Within r²SCAN+D4, CaHP [Pnma] is found to have a directionally averaged hole effective mass (harmonic mean) of 0.354 m_0.
Within r2SCAN meta-GGA, Al3In3P4As2 [P3m1] is found to have a directionally averaged hole effective mass (harmonic mean) of 0.281 m_0, a polycrystalline shear modulus in the Voigt-Reuss-Hill approximation of 39.65 GPa, an E_Hill of 101.0 GPa, an elastic constant C11 of 134.2 GPa and an elastic constant C12 of 47.57 GPa.
HfO12Sn3Zn4 [P-1] was studied in r²SCAN+D3(BJ) (remark: doubtful), where its directionally averaged hole effective mass (harmonic mean) equals 2.291 m_0.
CdSe4TeZn4 [Imm2] was studied in mBEEF, where its directionally averaged hole effective mass (harmonic mean) equals 0.582 m_0.
CaBeSi2N4 [I-4] was studied in PBEsol+U, where its directionally averaged hole effective mass (harmonic mean) equals 4.048 m_0.
Within DFT (PBEsol), CsNaHgO2 [I4mm] is found to have a directionally averaged hole effective mass (harmonic mean) of 1.440 m_0.
Within r2SCAN meta-GGA, CsSrH2F [P4/mmm] (remark: doubtful) is found to have a directionally averaged hole effective mass (harmonic mean) of 0.775 m_0.
Br6Li2Th [P-31m] was studied in BEEF-vdW (remark: doubtful), where its directionally averaged hole effective mass (harmonic mean) equals 1.738 m_0.
Within DFT (PBEsol), CuLi5O2Te [P4/mmm] (remark: doubtful) is found to have a directionally averaged hole effective mass (harmonic mean) of 0.414 m_0.
Within DFT (PBEsol), YCuS2 [P2/m] is found to have a directionally averaged hole effective mass (harmonic mean) of 0.446 m_0, a polycrystalline shear modulus in the Voigt-Reuss-Hill approximation of 37.27 GPa, an E_Hill of 95.83 GPa, a Voigt-Reuss-Hill Poisson ratio ν_VRH of 0.286 and a longitudinal sound velocity vl (polycrystalline) of 5.208 km/s.
As4BeSi2Zn [I-4] was studied in r²SCAN+SOC, where its directionally averaged hole effective mass (harmonic mean) equals 0.215 m_0.
F6InKNaRb [F-43m] was studied in LDA+SOC (remark: doubtful), where its directionally averaged hole effective mass (harmonic mean) equals 2.967 m_0.
Cs2SrRuO6 [Fm-3m] was studied in MN15-L (remark: doubtful), where its directionally averaged hole effective mass (harmonic mean) equals 3.608 m_0.
CdO6PbSb2 [R3] was studied in DFT-LDA, where its directionally averaged hole effective mass (harmonic mean) equals 2.366 m_0.
Within WC, CsRbSn2Br6 [R32] is found to have a directionally averaged hole effective mass (harmonic mean) of 0.101 m_0.
Within DFT-LDA, AgCs2LiO4Th [Cm] (remark: doubtful) is found to have a directionally averaged hole effective mass (harmonic mean) of 2.282 m_0.